Computed values

tetragonal SiO₂ (I4₁/amd, No. 141) by DFT (r2SCAN) => ΔE_f -2.85 eV per atom; vs observed: SiO2 (alpha quartz, P3121): formation enthalpy = -910.7 kJ/mol (single crystal, 298.15 K)